Computed values

thermal ALD of HfSi on Si-terminated HfSi(210) (axes b < c < a) from Hf(CH3O)(MeCp)2(CH3), then SiH4, then H2 (doses: 10 Pa for 2 s then 100 Pa for 10 s then 100 Pa for 10 s, with 5 s purges) was studied in a mean-field microkinetic model on r²SCAN+rVV10//rev-vdW-DF2 (worse than guessing on published processes) (remark: this model missed its lab check; the model has no sink for the precursor's carbon, so any that stays limits growth; no growth of HfSi, with solid SiC favoured; that may be false, as this functional puts deposition too far uphill), where its net per-cycle Hf growth at 400 °C equals 0.00 atoms/nm² and its net per-cycle Si growth at 400 °C equals 0.00 atoms/nm².